{"formula": "hydroxyl-covered anatase TiO2(001) with a terminal OH density of 4.7 × 10¹⁴ cm⁻²", "case": "surface Ti atom (bonded to 6 O, and to O of the adsorbate; 3.9 Å below the adsorbate-free surface's top heavy atom) beside adsorbed atomic O, coverage 0.78 per nm²", "xc": "PBEsol ΔSCF on r²SCAN+rVV10 geometries", "remark": "the real surface's full reconstruction is left out; its calibration, in a metal, may not carry over; a bond of the surface opens; less sure for a transition metal in a compound", "Ti 2p3/2 core ionization energy (relative to the vacuum level of the surface with no adsorbate, calibrated using one experimental peak) [eV]": 462.95}